First-principles data

Q: What does hybrid DFT (HSE06) give for interstitial Ga near the a-SiO2/a-InGaZnO4 interface (model 2) (2.3 Å into the amorphous SiO2 from interface 2, bonded to 4 O at charge +3, bonded to 1 O at charge +1, Fermi level at the VBM of amorphous InGaZnO4, against α-Ga) (remark: one site in one model; not converged with the cell's size; its depth differs with its charge; a hybrid's energy for a metal is a doubtful reference; not checked against measurements)?
A: The formation energy (charge +3) is -6.79 eV.

Q: What does DFT (r2SCAN) give for a substitutional O dopant in diamond cubic elemental silicon (net spin moment: 0 μB for charge 0, 1 μB for charge -1) (remark: it has rearranged away from the named sites; such energies were too low in their lab check)?
A: The vertical photoionization energy (electron release from charge -1) is 0.26 eV, the vertical emission energy if radiative (hole capture at charge -1) is 0.52 eV and the vertical photoionization energy (hole release from charge 0) is 0.73 eV.

Task: estimate the DD-PBE0 on HSE06 geometries result for a complex of a Ga substitutional on Al and a N self-interstitial in wurtzite aluminium nitride in #186 (charge +2, spin 1/2, about C1 symmetry, nucleus: Al with 5 N at 1.85 to 2.27 Å, 1.94 Å from the atom with the most spin) (remark: the isotropic part lacks core polarization).
Answer: isotropic ²⁷Al hyperfine coupling a 4.00 MHz and axial ²⁷Al hyperfine coupling b (A∥ = a + 2b) 3.48 MHz

Q: What does r2SCAN+rVV10 give for one S atom on free-standing graphene with a six-atom hole (one ring) whose 6 rim atoms each carry one F (where it lands)?
A: The harmonic wavenumber of the guest with the sheet held still (highest mode) is 404 cm-1, the harmonic wavenumber of the guest with the sheet held still (2nd highest mode) is 239 cm-1 and the harmonic wavenumber of the guest with the sheet held still (3rd highest mode) is 206 cm-1.

Q: What does hybrid DFT (HSE06) give for a Nb substitutional on Si in β-trisilicon tetranitride in #176 (charge 0, spin 1/2, about Cs symmetry, nucleus: Nb with 5 N at 1.94 to 2.76 Å, part of the defect and with the most spin) (remark: transition-metal guests' couplings missed their lab check; much of the isotropic part may be the PAW potential's error; the PAW potential put a test molecule's isotropic part far off; the orbital term is left out, and may be large)?
A: The isotropic ⁹³Nb hyperfine coupling a is -177 MHz.

Task: estimate the HSE06 on r2SCAN geometries result for R3m-phase InGaZnO4 doped on the O site at Br/(Br + O) = 6.25 at.% (3.1×10²¹ Br atoms/cm³) (Ga/Zn layer-ordered crystal, charge-neutral dopants repeated periodically, Ga_1Zn_3-coordinated site of symmetry 3m, cell at the pristine-host r2SCAN lattice, spin-orbit omitted) (remark: not checked against measurements; the structure may be peculiar to so small a cell).
Answer: Fermi level above the conduction band edge (undoped host with as many electrons in rigid bands) 2.006 eV and density of states at the Fermi level (undoped host with as many electrons in rigid bands) 3.2e+21 per eV per cm³

Q: What does DFT (r2SCAN) give for a Ga atom (neighbours O at 1.89, 1.92, 1.96 and 2.01 Å; H at 1.67 Å; nearest metal In at 3.13 Å; 1.67 Å from the defect) at interstitial H (charge -1; as H on metal; nearest metals Ga at 1.7 Å, In at 1.9 Å, Ga at 2.8 Å, Ga at 3.0 Å and Ga at 3.0 Å) in amorphous In-Ga-Zn oxide (In:Ga:Zn = 2:3:1) (remark: such values missed their lab check; a learned potential made the glass; usually not the lowest form at this charge)?
A: The quadrupole coupling C_Q of ⁷¹Ga is -21.4 MHz and the field-gradient asymmetry η is 0.36.

Q: What does LC-ωPBE-D3(BJ)/SMD//B3LYP-D4 give for the aqueous SiH2(OH)-H + H2O reaction (Si-H cleavage) (3 additional explicit water molecules, pure water, associative mechanism) (remark: this method missed its lab check; in ωB97M-V/SMD it lies below a neighboring minimum, so is no barrier from that side)?
A: The Gibbs energy of the first transition state relative to the separated reactants (Si-O forms and 2 H transfers, 25 °C) is 89.1 kJ/mol.

Q: What does rev-vdW-DF2 give for MoO2Br2 adsorbed on I-precovered (5.9 nm⁻²) Si-terminated Mo3Si(110) (slab area 1.35 × 10⁻¹⁴ cm² per cell) (remark: the layer rearranges into a higher form than its reference, and a lower one may exist)?
A: The net Bader charge on the adsorbate is -2.45 e, the work function change on adsorption is 0.60 eV and the highest harmonic wavenumber of the adsorbate is 654 cm-1.

Task: estimate the HSE06 on r2SCAN geometries result for Zn2SnO4 (P4122) doped with 1.5×10^21 cm^-3 Mo on Zn sites (6.25% substitution) (periodic neutral impurity centers, 6 O in the first coordination shell, pristine r2SCAN lattice vectors, non-SOC calculation) (remark: not checked against measurements).
Answer: computed band gap of the undoped host 3.226 eV

Task: estimate the G0W0@ωB97X-D3(BJ)//ωB97X-D3(BJ) result for gaseous OsCp (name: (cyclopentadienyl)osmium) (remark: not checked against measurements; a structure keeps a stray imaginary mode).
Answer: binding energy of occupied level 7 (counted from the highest, with levels of like energy grouped) 14.9 eV, binding energy of occupied level 8 (counted from the highest, with levels of like energy grouped) 18.4 eV, binding energy of occupied level 9 (counted from the highest, with levels of like energy grouped) 18.8 eV, binding energy of occupied level 10 (counted from the highest, with levels of like energy grouped) 23.5 eV and binding energy of occupied level 11 (counted from the highest, with levels of like energy grouped) 27.9 eV

Task: estimate the DFT (r2SCAN) result for an O atom (bonded to 2 In and 1 Ga; 3.79 Å from the defect) at interstitial H (charge +1; as a hydroxyl; nearest metals In at 2.5 Å, In at 2.7 Å, In at 2.7 Å, In at 2.8 Å and In at 2.9 Å) in non-crystalline In-Ga oxide of metal composition In:Ga = 2:1 (remark: not checked against measurements; a learned potential made the glass; without the cell's charged background, about 0.2 eV higher per unit of positive charge; with the core hole its sign may differ).
Answer: initial-state O 1s binding-energy shift (relative to its element's mean in the defect-free film) -0.18 eV and initial-state O 1s binding-energy shift (relative to the same atom without the defect) -0.02 eV

Task: estimate the r2SCAN ΔSCF result for Hg on Ti's site in rutile TiO2 in P42/mnm (charge -2, atom: O with 2 Ti at 1.86 to 1.87 Å and 1 Hg at 2.14 Å, 2.1 Å from the defect) (remark: such values missed their lab check).
Answer: core-level O 1s binding-energy shift (relative to the perfect crystal) 0.10 eV, initial-state part of the O 1s shift (relative to the perfect crystal) 0.16 eV and final-state (screening) part of the O 1s shift (relative to the perfect crystal) -0.06 eV

Q: What does r2SCAN-D4/SMD//B3LYP-D4 with 12 explicit outer waters give for the aqueous equilibrium [Pt(OH)4(H2O)2] + C2H2O4 ⇌ [Pt(C2O4)(OH)2(H2O)2] + 2 H2O (ligand, in any protonation state: oxalate) (remark: not checked against measurements, and ωB97M-V/SMD's mean absolute error on binding constants is 2.5 log units)?
A: The log10 of the equilibrium constant at 25 °C is 7.1.

Q: What does r2SCAN+rVV10 give for an unsupported (111) nanosheet comprising 5 cationic layers of m-HfO2 (P21/c) (with 1 × (3 O → 2 N) substitution on each surface per 49 Å² cell) (remark: not checked against measurements)?
A: The change from the bulk in the spacing between cation layers 1 and 2 (counted from the surface, mean of both faces) is -0.8 % and the change from the bulk in the spacing between cation layers 2 and 3 (counted from the surface, mean of both faces) is 0.2 %.

Task: estimate the DFT (r2SCAN) result for substitutional W on the Mo site in the Mo(110)/amorphous Al2O3/Mo(110) stack with 6.2 extra O atoms per nm² (interface 1, first electrode layer from the oxide, 6 molybdenum and 3 oxygen neighbours, N = 8.9×10¹³ cm⁻²) (remark: one site in one model; not checked against measurements).
Answer: formation energy at the electrode's Fermi level (against bcc W and bcc Mo) 0.31 eV

Task: estimate the DFT (r2SCAN) result for α-Ga2O3 (R-3c) with F on 2.08% of the O sites (1.3×10²¹ cm⁻³) (periodic array of neutral dopants, at the undoped r2SCAN lattice, no spin-orbit coupling) (remark: the same calculation in HSE06 missed its lab check).
Answer: computed change in the band gap on doping (between the host-like band edges) -0.062 eV

Task: estimate the B3LYP-D4/C-PCM result for the reaction intermediate for Si–O bond cleavage by OH⁻ in the SiO2 cluster model Si(OSiH3)F2-OSiH3 in aqueous solution (1 further explicit water, etchant at 1 mol/L, associative path; at this point: adduct).
Answer: Si-O distance (bond to the leaving group) 1.681 Å

Task: estimate the DFT (r2SCAN) result for an O atom (neighbours Zn at 1.89 Å (which has 3 O), Zn at 1.97 Å (4 O), Zn at 2.01 Å (4 O), In at 2.23 Å (4 O); 3.37 Å from the defect) at an O vacancy holding one H (charge 0; as H on metal; the missing O was bonded to 3 In; nearest metals In at 2.1 Å, In at 2.2 Å, In at 2.8 Å, In at 3.5 Å and Zn at 3.6 Å) in non-crystalline In-Zn oxide of metal composition In:Zn = 1:5 (remark: a learned potential made the glass; it may ionize in a larger cell; this form is never the stable one in HSE06).
Answer: net s spin on the atom (in its PAW sphere) 0.008 electrons and net p spin on the atom (in its PAW sphere) 0.055 electrons

Q: What does optB88-vdW on rev-vdW-DF2 geometries give for an ordered monolayer of the phosphonic acid C12H24F3O3P (R-PO(OH)2 → RPO3H* + ½ H2, R = 12,12,12-trifluorododecyl) on bare Ir(111) (3.14 molecules per nm², 1 per cell) (remark: not checked against measurements; noisy by about 0.05 eV)?
A: The work function of the uncoated surface is 5.78 eV.

Task: estimate the RPBE at r2SCAN's lattice result for a complex of a Ga substitutional on Si and the O interstitial in 4H-carborundum in #186 (4H structure, net charge 0, Cs-symmetric geometry).
Answer: bond length O-C (at the defect) 1.367 Å

Task: estimate the LAK on r2SCAN geometries result for a Zn atom (bonded to 4 O; 3.68 Å from the defect) at interstitial H (charge -1; as H on metal; nearest metals Zn at 1.7 Å, Ga at 1.7 Å, Zn at 2.5 Å, Zn at 2.9 Å and Zn at 3.1 Å) in In-Ga-Zn oxide (amorphous, 1:3:6 metal atomic ratio) (remark: such values missed their lab check; a learned potential made the glass; usually not the lowest form at this charge).
Answer: quadrupole coupling C_Q of ⁶⁷Zn 30.5 MHz

Task: estimate the RPBE//rev-vdW-DF2 result for an adsorbed layer of AlF on Al-terminated Ni2Al3(10-11) (slab area 1.21 × 10⁻¹⁴ cm² per cell) (remark: not checked against measurements; lies above a mixture of thinner and denser layers in rev-vdW-DF2).
Answer: mean adsorption energy per adsorbate (negative if bound) (2.5 per nm²) -1.74 eV, mean adsorption energy per adsorbate (negative if bound) (4.1 per nm²) -1.61 eV and mean adsorption energy per adsorbate (negative if bound) (6.6 per nm²) -1.65 eV

Task: estimate the optB88-vdW//rev-vdW-DF2 result for SiH2Cl2 adsorbed on Si-terminated IrSi(011) (axes b < a < c) precovered with 2.5 CH2CHCH2 per nm² (1.57 nm² cell) (remark: the same calculation in rev-vdW-DF2 missed its lab check on clean surfaces; an adsorbed state may be short-lived).
Answer: change in adsorption energy from the clean surface (positive if weaker) 0.00 eV